{"formula": "orthorhombic La3Sb2Te3", "sg": "#63", "xc": "a learned potential, on a structure that the potential relaxed and DFT didn't", "equilibrium volume V0 from ML force field relaxation only (no DFT relaxation) [Å^3/atom]": 32.60, "MLFF formation energy E_form of the MLFF-optimised structure without DFT re-optimisation [eV atom⁻¹]": -1.562, "energy relative to competing phases from a machine-learning potential, on a geometry optimized with the potential but not with DFT [meV atom⁻¹]": 35}
{"formula": "orthorhombic NbGaBiKO6", "sg": "#28", "xc": "a learned potential, on a structure that the potential relaxed and DFT didn't", "equilibrium volume V0 from ML force field relaxation only (no DFT relaxation) [Å^3/atom]": 12.52, "MLFF formation energy E_form of the MLFF-optimised structure without DFT re-optimisation [eV atom⁻¹]": -2.204, "energy relative to competing phases from a machine-learning potential, on a geometry optimized with the potential but not with DFT [meV atom⁻¹]": 52}
{"formula": "hexagonal TiCa3N3", "sg": "#176", "xc": "a learned potential, on a structure that the potential relaxed and DFT didn't", "equilibrium volume V0 from ML force field relaxation only (no DFT relaxation) [Å^3/atom]": 17.07, "MLFF formation energy E_form of the MLFF-optimised structure without DFT re-optimisation [eV atom⁻¹]": -1.054, "energy relative to competing phases from a machine-learning potential, on a geometry optimized with the potential but not with DFT [meV atom⁻¹]": 158}
{"formula": "Ba3ZrOH8", "sg": "Pm-3m", "xc": "a learned potential, on a structure that the potential relaxed and DFT didn't", "equilibrium volume V0 from ML force field relaxation only (no DFT relaxation) [Å^3/atom]": 14.61, "MLFF formation energy E_form of the MLFF-optimised structure without DFT re-optimisation [eV atom⁻¹]": -0.756, "energy relative to competing phases from a machine-learning potential, on a geometry optimized with the potential but not with DFT [meV atom⁻¹]": 223}
{"formula": "tetragonal Ca2Sr7Ge3N6", "sg": "#127", "xc": "a learned potential, on a structure that the potential relaxed and DFT didn't", "equilibrium volume V0 from ML force field relaxation only (no DFT relaxation) [Å^3/atom]": 20.90, "MLFF formation energy E_form of the MLFF-optimised structure without DFT re-optimisation [eV atom⁻¹]": -0.673, "energy relative to competing phases from a machine-learning potential, on a geometry optimized with the potential but not with DFT [meV atom⁻¹]": 80}